Computed values

formula, symmetry, case, functional, remark, result, experiment
Au3 Ge2 (100), "P-1, no. 2", 9.8 Å film, HSE06, -, electronic DOS in a window of about ±0.2 eV centered on the Fermi energy 0.317 states/eV per atom, -
Ba2 Ga6 Ge1 Si1, "Amm2, no. 38", -, AM05, -, electronic DOS in a window of about ±0.4 eV centered on the Fermi energy 0.272 states/eV per atom, -
MgTaOs2, P4/mmm, -, PET-MAD-S 1.6 (machine-learned potential), -, Voigt–Reuss–Hill shear modulus 100.8 GPa; Hill-averaged Young's modulus 252.8 GPa; c11 353.4 GPa; c12 124.4 GPa; c13 91.62 GPa; c33 251.0 GPa, -
Bi1 Mg14 Mn1, "P-6m2, no. 187", "neutral Mn on the Mg site (MnMg) (next to 1 Bi, 10 Mg and 1 Mn), 32-atom cell, from the pure elements", HSE06, doubtful: it includes the strain energy of another functional's geometry, defect formation enthalpy ΔH_f 0.26 eV, -
Pb2 Se2 Sn1 Te1, "P3m1, no. 156", "neutral Se on the Te site (SeTe), 24-atom cell", HISS+SOC, -, calculated widest band gap in the vicinity of the Fermi level 0.332 eV; calculated energy separation between the highest filled and lowest empty states 0.332 eV, -
Co1 Cu4 Pt5, "P4/mmm, no. 123", -, PBEsol, -, magnetization M 0.27 Bohr magnetons per atom, -
Co1 Ge1 Ti1, "P31m, no. 157", -, N12, -, electronic DOS in a window of about ±0.4 eV centered on the Fermi energy 0.837 states/eV per atom; spin polarization near the Fermi level 0.99 %; largest atomic spin magnetic moment 0.056 μB, -
hexagonal Pm2O3, -, "neutral O monovacancy (VO) (6-fold site), 30-atom cell, O-rich", r²SCAN, -, defect formation enthalpy ΔH_f 6.63 eV, -
Ca2 Mg1 O3 (11-20), "P-3m1, no. 164", 8.1 Å film, TASK, -, ionization potential 3.50 eV, -
Hf3 Te2, "I4/mmm, no. 139", "B replacing Te (BTe), 10% B", optPBE-vdW, -, electronic DOS in a window of about ±0.4 eV centered on the Fermi energy 0.639 states/eV per atom, -
C1 N5 Nb4 Ta2, "P-6m2, no. 187", "O replacing N (ON) (site 1 of 3), 1 in 20", PBEsol, -, electronic DOS in a window of about ±0.4 eV centered on the Fermi energy 0.256 states/eV per atom, -
Ag, "Cmcm, no. 63", -, r²SCAN, -, crystal density 10.36 g/cm³; average distance between Ag and its 12 nearest neighbours 2.903 angstrom, Ag (Fm-3m): density = 10.49 g/cm³ (at STP)
Ni8 Ta5 (10-11), "R-3m, no. 166", 8.1 Å film, HSE06, -, electronic DOS in a window of about ±0.2 eV centered on the Fermi energy 0.646 states/eV per atom, -
Ag3 Al5, "P1, no. 1", "neutral Al monovacancy (VAl) (site 3 of 5), 32-atom cell", r²SCAN, -, average displacement of first-nearest-neighbor atoms away from the defect site -0.025 angstrom; largest displacement of a host atom 0.062 angstrom, -
Ga2 Ir4 Mg1 Ni1, "P4/mmm, no. 123", -, r²SCAN, -, electronic DOS in a window of about ±0.4 eV centered on the Fermi energy 0.384 states/eV per atom; spin polarization near the Fermi level -26.31 %; largest atomic spin magnetic moment 1.137 μB, -
TaMo5, P-3m1, "(10-10) surface, 11.6 Å film", r²SCAN, -, mean nearest-neighbour (NN) spacing 2.628 angstrom; slab thickness d between the centres of the outermost atoms 10.06 angstrom; minimum atomic pair distance r_min 2.499 angstrom, -